Simulation summary

Rb₂Pt₃S₄ (rubidium platinum sulfide) (Fmmm)
functional: GGA-PBE
crystal density: 6.13 g cm⁻³
energy relative to competing phases: -12 meV atom⁻¹
cohesive energy E_c: 4.11 eV/atom

Fe₂OSe (P4/mmm)
functional: r2SCAN+rVV10
crystal density: 6.05 g cm⁻³
energy relative to competing phases: 140 meV atom⁻¹
cohesive energy E_c: 4.64 eV/atom
Fermi-level density of states: 0.56 per eV per atom

Y₂Ti₂O₅S₂ (I4/mmm)
functional: GGA-PBE
crystal density: 4.19 g cm⁻³
energy relative to competing phases: -30 meV atom⁻¹
cohesive energy E_c: 6.61 eV/atom

LaMnSbO₆ (P312)
functional: r2SCAN+U
crystal density: 5.74 g cm⁻³
energy relative to competing phases: -44 meV atom⁻¹

Rb4Ag2Ti3F20 (I-4m2)
functional: r2SCAN+U
crystal density: 3.03 g cm⁻³
energy relative to competing phases: 86 meV atom⁻¹

FeSc2O4(OH) (P3m1)
functional: r2SCAN meta-GGA
crystal density: 3.85 g cm⁻³
energy relative to competing phases: 47 meV atom⁻¹
cohesive energy E_c: 6.00 eV/atom

ZrBe (Cmcm)
functional: GGA-PBE
crystal density: 5.18 g cm⁻³
energy relative to competing phases: 75 meV atom⁻¹
cohesive energy E_c: 5.03 eV/atom
Fermi-level density of states: 1.46 per eV per atom

BaAgCuS₂ (barium silver copper sulfide) (P4/nmm)
functional: r2SCAN meta-GGA
crystal density: 5.92 g cm⁻³
cohesive energy E_c: 4.00 eV/atom

CsCaIBr₂ (P4/mmm)
functional: GGA-PBE
crystal density: 3.67 g cm⁻³
energy relative to competing phases: 11 meV atom⁻¹
cohesive energy E_c: 3.20 eV/atom

Co-Ni compound Co₇Ni (P6₃/mmc)
functional: r2SCAN meta-GGA
crystal density: 9.16 g cm⁻³
energy relative to competing phases: 22 meV atom⁻¹
cohesive energy E_c: 4.71 eV/atom
Fermi-level density of states: 0.75 per eV per atom

TaNCl (P2₁/m)
functional: r2SCAN+rVV10
crystal density: 7.42 g cm⁻³
cohesive energy E_c: 6.25 eV/atom
Fermi-level density of states: 0.101 per eV per atom

BiPt₂ScO₈ (bismuth platinum scandium oxide) (C2/m)
functional: r2SCAN meta-GGA
crystal density: 8.90 g cm⁻³
energy relative to competing phases: 131 meV atom⁻¹
cohesive energy E_c: 4.69 eV/atom

K₂SnBr₆ (potassium tin bromide) (P4̄)
functional: r2SCAN+rVV10
crystal density: 3.23 g cm⁻³
cohesive energy E_c: 2.79 eV/atom
measured: K2SnBr6 (phase not stated): density 3.78 g/cm³

tetragonal Rb₂KInF₆
functional: GGA-PBE
crystal density: 3.68 g cm⁻³
energy relative to competing phases: -33 meV atom⁻¹
cohesive energy E_c: 3.90 eV/atom

Rb₂CrCl₄ (rubidium chromium chloride) (P4₂/mnm)
functional: r2SCAN+rVV10
crystal density: 2.70 g cm⁻³
energy relative to competing phases: 76 meV atom⁻¹
cohesive energy E_c: 3.43 eV/atom
measured: Rb2CrCl4 (phase not stated): density 2.91 g/cm³

KMgBr₃ (potassium magnesium bromide) (Pnma)
functional: r2SCAN meta-GGA
crystal density: 3.51 g cm⁻³
energy relative to competing phases: -8 meV atom⁻¹
cohesive energy E_c: 3.15 eV/atom

NaZn₄As₃ (sodium zinc arsenide) (R3̄m)
functional: r2SCAN+rVV10
crystal density: 5.33 g cm⁻³
energy relative to competing phases: -15 meV atom⁻¹
cohesive energy E_c: 2.47 eV/atom

CoF₄ (cobalt fluoride) (Cccm)
functional: r2SCAN+U
crystal density: 3.18 g cm⁻³

Th(PO₄)Cl (Pbcm)
functional: r2SCAN+rVV10
crystal density: 4.91 g cm⁻³
energy relative to competing phases: 24 meV atom⁻¹
cohesive energy E_c: 6.30 eV/atom

Ca2NiSi2 (C2/m), no spin
functional: r2SCAN meta-GGA
crystal density: 3.22 g cm⁻³
cohesive energy E_c: 4.18 eV/atom
Fermi-level density of states: 0.52 per eV per atom

Cs₅Ni₂Cl₉ (cesium nickel chloride) (C2/m)
functional: r2SCAN+U
crystal density: 3.46 g cm⁻³
energy relative to competing phases: 44 meV atom⁻¹

Li₂CoO₃ (lithium cobalt oxide) (P2₁/m)
functional: r2SCAN+U
crystal density: 4.20 g cm⁻³

PtS (P42/mmc)
functional: r2SCAN+rVV10
crystal density: 10.22 g cm⁻³
cohesive energy E_c: 5.12 eV/atom
measured: density 10.254 g/cm³ (cooperite, X-ray), cohesive energy 4.83 eV per atom

Fe-Ni-Be compound FeNi₃Be₄ (P4/mmm)
functional: r2SCAN meta-GGA
crystal density: 6.34 g cm⁻³
energy relative to competing phases: 53 meV atom⁻¹
cohesive energy E_c: 4.57 eV/atom
Fermi-level density of states: 0.23 per eV per atom

HfSe2S3 (Cmcm)
functional: r2SCAN+rVV10
crystal density: 5.19 g cm⁻³
cohesive energy E_c: 4.26 eV/atom
Fermi-level density of states: 0.055 per eV per atom

LiDyS₂ (lithium dysprosium sulfide) (P6₃mc)
functional: r2SCAN+rVV10
crystal density: 4.79 g cm⁻³
energy relative to competing phases: 28 meV atom⁻¹

LaGdC4 (Cmmm)
functional: r2SCAN meta-GGA
crystal density: 6.00 g cm⁻³
cohesive energy E_c: 6.68 eV/atom
Fermi-level density of states: 0.30 per eV per atom

Sr-Ca-Sn compound SrCaSn (F4̄3m)
functional: r2SCAN meta-GGA
crystal density: 3.47 g cm⁻³
cohesive energy E_c: 3.11 eV/atom

CsV₂F₆ (cesium vanadium fluoride) (Imma)
functional: r2SCAN meta-GGA
crystal density: 4.03 g cm⁻³
cohesive energy E_c: 4.96 eV/atom
Fermi-level density of states: 0.21 per eV per atom

K₂FeGeTe₄ (I4̄2m)
functional: r2SCAN meta-GGA
crystal density: 4.53 g cm⁻³
energy relative to competing phases: 26 meV atom⁻¹
cohesive energy E_c: 3.00 eV/atom

Au12S5Br2 (I-42m)
functional: r2SCAN+rVV10
crystal density: 9.65 g cm⁻³
energy relative to competing phases: 30 meV atom⁻¹
cohesive energy E_c: 3.41 eV/atom

CuScO₃ (copper scandium oxide) (R3̄)
functional: r2SCAN meta-GGA
crystal density: 4.91 g cm⁻³
energy relative to competing phases: 128 meV atom⁻¹
cohesive energy E_c: 5.40 eV/atom